Simulation summary

| crystal | system | functional | remark | result |
|---|---|---|---|---|
| 2-atom Zn cluster on θ-TaN(0001) with a full layer of NH in the sites of the next N | energetically best arrangement flat on the substrate | DFT (PBEsol) | an idealized termination | min. d(Zn–Zn), intracluster 2.84 Å; distance to the nearest surface H atom 2.51 Å; Bader net charge on the supported cluster (positive = electron-deficient) 0.04 e; Hirshfeld net spin population N↑ − N↓ of the cluster 0.0 μ_B; adhesion energy from a single-point free-cluster reference at the supported geometry (positive if bound) 0.28 eV |
| a 4-atom Zn cluster on hydroxylated α-Al2O3(0001), with 15.3 bridging OH per nm² | lowest heaped or upright form | r2SCAN+rVV10 | - | min. d(Zn–Zn), intracluster 2.49 Å; distance to the nearest surface O atom 2.06 Å; Bader net charge on the supported cluster (positive = electron-deficient) 0.01 e; Hirshfeld net spin population N↑ − N↓ of the cluster 0.0 μ_B; adhesion energy from a single-point free-cluster reference at the supported geometry (positive if bound) 0.96 eV |